compound  system  theory  remark  result
uncovered W(110) surface  reaction Ru(dmbd)(CO)3 → Ru(dmbd)(CO)2* + CO* (dissociative adsorption; dmbd = 2,3-dimethylbutadiene), 1.13 nm² cell  r2SCAN+rVV10  not checked against measurements  product energy referenced to the separated reactants, at the energetically preferred site found -6.31 eV
reaction Cu(vtms)* → Cu* + vtms* on Cu(111)  vtms: vinyltrimethylsilane, SiC5H12  r2SCAN+rVV10//rev-vdW-DF2  this method puts whole depositions too far uphill  reaction energy for separately adsorbed reactants and products 0.72 eV